Calculated properties

| compound | functional | remark | result |
|---|---|---|---|
| Im-3m Nb(110) on P-3m1 Ge2Sb2Te5(0001) | r2SCAN+rVV10 | this method failed a lab check: work of separation | work of separation 2.09 J/m² |
| P21/m Bi2In4S9(001) on Fdd2 Sr3P4(010) | r2SCAN+rVV10 | - | work of separation 0.87 J/m²; shortest distance across 2.59 Å; interface dipole 1.28 eV |
| cubic TaC (100) on top of rhombohedral CdCN2 (11-20) | r2SCAN+rVV10 | this method failed a lab check: work of separation | work of separation 1.10 J/m² |
| tetragonal Sr3SiO5 (100) on top of cubic Tl2PtCl6 (100) | r2SCAN+rVV10 | - | work of separation 0.87 J/m²; shortest distance across 2.27 Å; interface dipole -2.90 eV |
| tetragonal WB (001) on top of trigonal SrZn2As2 (0001) | r2SCAN+rVV10 | this method failed a lab check: work of separation | work of separation 1.39 J/m² |
| P21/c MoO2(010) on Pm-3m LaMg(111) | r2SCAN+rVV10 | - | work of separation 3.59 J/m²; shortest distance across 2.01 Å; contact potential 3.58 eV |
| Pm-3m MgAg(110) on P63/mmc C(0001) | r2SCAN+rVV10 | - | work of separation 0.34 J/m²; shortest distance across 3.39 Å; contact potential -0.11 eV |
| MAX-phase V2GaC (0001) on top of tetragonal HfSiS (001) | r2SCAN+rVV10 | - | work of separation 2.94 J/m²; shortest distance across 2.35 Å; contact potential 0.09 eV |
| monoclinic TaAs2 (10-1) on top of half-Heusler YNiSb (110) | r2SCAN+rVV10 | this method failed a lab check: work of separation | work of separation 1.42 J/m² |
| P312 SrGeTeO6(0001) on P-3m1 La2O3(0001) | r2SCAN+rVV10 | - | work of separation 0.71 J/m²; shortest distance across 2.31 Å |
| C54 RuAl2 (111) on top of cubic GaSb (110) | r2SCAN+rVV10 | - | work of separation 1.41 J/m²; shortest distance across 2.43 Å; interface dipole -0.26 eV |
| CuPd (110)/OsO2 (101) | r2SCAN+rVV10 | - | work of separation 2.00 J/m²; work of adhesion (at most twice the metal's surface energy) 2.00 J/m²; contact angle 89 degrees; spacing 1.76 Å |